SrIn2O4 (Pnma), Mg on In's site, site 4c at 0.07 0.25 0.39 | r²SCAN with HSE06 band edges | unpaired-spin count for q = +1: 0.00 | unpaired-spin count for q = 0: 1 | unpaired-spin count for q = -1: 0.00